DFT results

Mn₃Al₂Si (Cmmm) / rVV10 / average volume per atom 12.6 Å³ per atom